Calculated properties

formula; symmetry; case; functional; remark; result
ordered Zn0.25Cd0.75S; No. 215; -; HISS; doubtful: it includes the strain energy of another functional's geometry; mixing energy relative to ZnS and CdS in the F-43m structure 11.70 meV atom⁻¹
Pb2SnS3; No. 71; -; BLYP; -; computed band gap 0.43 eV
Zr5Te; No. 65; 8 GPa; PBEsol; -; frequency of the lowest Γ-point optical mode (negative values denote imaginary frequencies) 29.53 cm^-1
Ti2MoCu; No. 225; -; SCAN; -; "mean density of states in a window of roughly ±0.2 eV centred on EF 0.760 states/eV per atom; mean Fermi speed 3.708 10⁵ m/s"